Q: What does DFT (r2SCAN) give for substitutional nitrogen (N_O) near the interface in an amorphous HfO2-on-InGa3Zn2O8 stack, both layers amorphous (distance to interface 1 = 1.5 Å, in a-InGa3Zn2O8, nearest neighbors 2 × Ga, 1 × Hf) (remark: one site in one model; a metastable level in HSE06; the glass itself may hold the carrier; includes a wider rearrangement of the stack; not converged with the cell's size; its depth differs with its charge; the same calculation in HSE06 missed its lab check)?
A: The trap energy E_T − E_V for the +4/+1 transition, with respect to the a-InGa3Zn2O8 valence band is 1.65 eV.

Q: What does r2SCAN+rVV10//rev-vdW-DF2 give for the surface reaction SiH3Cl_ad → SiH3_ad + Cl_ad on Si-terminated WSi2(112) (tetragonal phase) in the presence of 16.9 coadsorbed F per nm² (slab cell with a surface area of 1.24 nm²) (remark: the same calculation in rev-vdW-DF2 missed its lab check on clean surfaces' barriers; the layer has a lower arrangement that the search missed; the surface itself rearranges; the layer rearranges into a higher form than its reference, and a lower one may exist; may include a further rebuilding of the surface; it binds differently on the clean surface)?
A: The difference in gas-referenced transition-state energy between the covered and clean surfaces (covered − clean) is 3.96 eV.